| crystal | system | functional | remark | potential energy V (zero for the slab at rest with the projectile far away) [eV] |
|---|---|---|---|---|
| monolayer of WSe2 | one impact of a neutral 25 eV Kr atom, incident along the normal, on a line that passes 0.51 Å from Se at the top and 1.48 Å from W 1.7 Å below the top, slab at 0 K, at the moment of the greatest force on the projectile | r2SCAN meta-GGA | not checked against measurements; one trajectory, not a mean | 12.83 |
| initially clean Si(100)-p(2×2) buckled-dimer surface with Cl at a coverage of 10.2 × 10¹⁴ cm⁻² | one impact of a neutral 15 eV Ar atom, normal incidence, aimed 0.1 Å from the highest Si atom, on a line passing 1.85 Å from an Cl 1.0 Å above the top and 0.10 Å from an Si at the top, slab at 0 K, at the moment of greatest force on the projectile | PBEsol on r2SCAN geometries | not checked against measurements; one trajectory, not a mean | 8.57 |
| α-quartz SiO2(0001) with 9.7 geminal silanols per nm² after substituting Cl for 6.3 OH per nm² | one impact of a neutral 50 eV Ar atom, incident along the normal, aimed at a point 0.1 Å from the highest Si atom, on a line that passes 1.97 Å from Cl 2.7 Å above the top and 1.32 Å from H 1.7 Å above the top, slab at 0 K, at the moment of the greatest force on the projectile | r2SCAN meta-GGA | not checked against measurements; one trajectory, not a mean | 21.50 |
| initially bare TiN(100), after adding 8.4 Cl per nm² | one impact of a neutral 50 eV Ar atom, at normal incidence, aiming point 0.1 Å from the highest-lying atom (Cl), impact line 0.10 Å from Cl 2.2 Å higher than the top and 0.10 Å from Ti at the top, slab temperature 0 K, at the maximum of the force on the projectile | RPBE on r2SCAN geometries | not checked against measurements; one trajectory, not a mean | 25.59 |